DFT results

interstitial C near the interface of SiO2 on the polar faces of 4H-SiC, 0.7 Å into the 4H-SiC from interface 2, the C face, (000-1), of 4H-SiC against SiO2, bonded to 1 C + 3 Si at charge +2, bonded to 1 C + 1 H + 2 Si at charge -2; HSE06 (remark: one site in one model; the defect moves or rebonds away from this site; its depth differs with its charge; this method missed its lab check); (0/-1) charge transition level above the VBM of 4H-SiC 2.57 eV; depth of the 0/-1 charge transition level below the conduction band edge of 4H-SiC 0.56 eV; 0/-1 trap level above the valence band edge of amorphous SiO2 4.93 eV; thermodynamic transition level (0/-1), energy below the conduction band minimum of amorphous SiO2 2.55 eV